{"formula": "Li2InAlSe4", "sg": "I-4", "xc": "r²SCAN+rVV10", "energy of formation [eV per atom]": -1.1}
{"formula": "rhombohedral N2YZr", "sg": "R-3m, #166", "xc": "r2SCAN", "energy of formation [eV per atom]": -2.0}
{"formula": "Ti5Mo3", "sg": "Pmm2", "xc": "r²SCAN+rVV10", "energy of formation [eV per atom]": 0.0}
{"formula": "monoclinic SbSe4Te", "sg": "P2/m, #10", "xc": "r²SCAN+rVV10", "energy of formation [eV per atom]": -0.1}